| formula | symmetry | case | functional | remark | result |
|---|---|---|---|---|---|
| monoclinic Mg3 O4 Zn1 | Cm | - | DFT-r2SCAN | signs depend on the cell's orientation | r53 Pockels coefficient -0.58 pm/V; r23 Pockels coefficient 0.46 pm/V; r31 Pockels coefficient -0.33 pm/V; r42 Pockels coefficient 0.31 pm/V |
| CuIn5Se4S4 | P-42m | at 300 K | r²SCAN+rVV10 | - | cubic anharmonicity of the forces at classical thermal amplitudes as a percentage of the harmonic term 20; 100 × τ_4ph⁻¹/τ_total⁻¹ for heat-carrying modes 19; percentage of lattice thermal conductivity from wave-like tunnelling 3 |